Relaxed structures from a DFT study of Ca on Al's site next to a vacancy of N in AlN (P63mc)

They can include metastable forms, forms that only their symmetry keeps from distorting, and reference structures, such as a clean host or a free molecule. Many lattices were held, and may come from another functional. Learned potentials proposed many of the starting structures, and made any amorphous part.

A supercell with the defect (79 Al, 1 Ca and 79 N atoms, charge -2), relaxed in r2SCAN:
159
Lattice="-12.4285 0 0 6.2142 -5.3817 9.9579 -1.5536 13.4542 0" pbc="T T T"
Al -4.643 4.531 0
Al -1.546 4.483 0.01
Al -12.44 7.176 0.012
Al -6.241 7.163 0.001
Al -10.915 9.866 0.004
Al -12.455 12.528 0
Al -3.106 12.593 -0.001
Al -3 7.256 0.171
N -10.869 -0.893 1.901
N -7.771 -0.902 1.895
N -4.665 -0.891 1.906
N -1.552 -0.889 1.912
N -9.319 1.791 1.888
N -6.221 1.785 1.885
N -3.108 1.793 1.899
N 0.01 1.788 1.899
N -10.872 4.483 1.892
N -7.772 4.476 1.894
N -4.667 4.469 1.894
N -1.536 4.455 1.907
N -9.326 7.178 1.891
N -6.213 7.164 1.906
N 0 7.166 1.917
N -10.876 9.866 1.904
N -7.773 9.862 1.905
N -1.518 9.886 1.941
N -3.1 7.042 2.072
N -4.664 9.86 2.162
Al -3.083 8.922 2.442
Al -10.868 0.89 2.483
Al -7.768 0.89 2.479
Al -4.662 0.895 2.485
Al -1.552 0.896 2.488
Al -9.325 3.583 2.479
Al -6.212 3.573 2.465
Al -3.108 3.587 2.488
Al 0.012 3.574 2.491
Al -4.682 6.244 2.539
Al -1.528 6.232 2.548
Al -10.871 6.279 2.489
Al -7.77 6.284 2.468
Al -9.324 8.973 2.486
Al -6.214 8.963 2.526
Al -0.003 8.975 2.502
Al -10.88 11.657 2.49
Al -7.763 11.654 2.484
Al -4.66 11.654 2.518
Al -1.551 11.656 2.49
N -6.201 3.569 4.35
N -9.32 -1.789 4.396
N -6.215 -1.791 4.393
N -3.106 -1.76 4.428
N 0.006 -1.778 4.406
N -7.766 0.898 4.375
N -4.661 0.902 4.389
N -1.552 0.905 4.388
N 1.564 0.9 4.378
N -9.324 3.594 4.369
N -3.109 3.585 4.386
N 0.004 3.578 4.385
N -7.775 6.288 4.35
N -4.69 6.261 4.435
N -1.526 6.257 4.428
N 1.561 6.28 4.384
N -6.248 8.946 4.433
N -3.074 8.946 4.412
N -9.327 8.977 4.387
N 0.014 8.969 4.402
Al -7.746 4.494 4.907
Al -4.651 9.855 4.903
Al -7.767 -0.89 4.982
Al -4.662 -0.891 4.987
Al -1.55 -0.888 4.989
Al 1.558 -0.885 4.991
Al -9.315 1.805 4.973
Al -6.216 1.793 4.973
Al -3.106 1.795 4.981
Al 0.01 1.785 4.974
Al -4.668 4.472 4.99
Al -1.552 4.472 4.986
Al 1.55 4.489 4.988
Al -9.313 7.179 4.97
Al -6.238 7.162 5.012
Al -3.104 7.162 4.968
Al 0.008 7.177 4.99
Al -7.774 9.867 4.99
Al -1.551 9.866 4.973
Al 1.555 9.869 4.987
N -7.68 4.521 6.748
N -6.219 -3.574 6.887
N -3.111 -3.59 6.851
N 0.005 -3.57 6.882
N 3.111 -3.578 6.888
N -7.767 -0.882 6.881
N -4.665 -0.89 6.886
N -1.551 -0.893 6.886
N 1.567 -0.868 6.896
N -6.213 1.792 6.87
N -3.104 1.792 6.883
N 0.007 1.772 6.857
N 3.127 1.824 6.854
N -4.655 4.474 6.88
N -1.579 4.487 6.862
N 1.518 4.501 6.874
N -9.302 7.189 6.853
N -6.231 7.169 6.908
N -3.113 7.169 6.881
N -0.013 7.195 6.869
Al -3.108 -1.804 7.448
Al 3.199 3.678 7.45
Al -3.111 8.972 7.441
Al -6.217 -1.785 7.474
Al 0.01 -1.776 7.469
Al 3.112 -1.781 7.477
Al -7.777 0.921 7.487
Al -4.664 0.903 7.474
Al -1.546 0.898 7.477
Al 1.588 0.948 7.491
Al -6.218 3.592 7.458
Al -3.111 3.589 7.483
Al -0.041 3.57 7.451
Al -7.788 6.243 7.497
Al -4.669 6.273 7.466
Al -1.553 6.278 7.463
Al 1.559 6.319 7.471
Al -6.214 8.967 7.457
Al -0.002 8.978 7.476
Al 3.112 8.969 7.478
N -0.223 3.463 9.28
N 1.549 6.532 9.299
N -4.664 -4.497 9.365
N -1.557 -4.481 9.354
N 1.53 -4.436 9.37
N 4.684 -4.437 9.374
N -6.205 -1.788 9.371
N -3.114 -1.81 9.358
N 0.008 -1.764 9.37
N 3.11 -1.78 9.375
N -4.665 0.896 9.371
N -1.577 0.859 9.374
N 4.673 0.875 9.381
N 1.604 0.972 9.397
N -6.218 3.567 9.351
N -3.163 3.593 9.376
N -7.795 6.234 9.401
N -4.672 6.277 9.37
N -1.56 6.282 9.368
Ca 1.729 4.37 9.825
Al -3.113 -3.602 9.945
Al -0.01 -3.566 9.945
Al -3.113 1.801 9.95
Al 4.544 4.291 9.923
Al -3.113 7.173 9.947
Al -6.199 -3.578 9.957
Al 3.105 -3.581 9.954
Al -4.657 -0.894 9.95
Al -1.566 -0.911 9.951
Al -1.584 4.47 9.951
Al -0.003 7.21 9.952
